First-principles data

| compound | system | theory | result |
|---|---|---|---|
| activated complex in the gas-phase protolytic reaction NbF5 + (CH3)2NNH2 → Nb(CH3N(CH3)NH)F4 + HF | singlet path | ωB97X-D3(BJ) | length of the breaking Nb–F bond 2.21 Å; Mayer bond order of the breaking Nb–F bond 0.42; length of the breaking H–N bond 1.27 Å; Mayer bond order of the breaking H–N bond 0.41; length of the forming Nb–N bond 2.15 Å; MBO(Nb···N) for the bond being formed 1.07 |
| gaseous NbFCl | name: chlorofluoroniobium | ωB97X-D3(BJ) | distance between Nb and F 1.881 Å; distance between Nb and Cl 2.303 Å; bond angle ∠(Cl–Nb–F) 158 deg |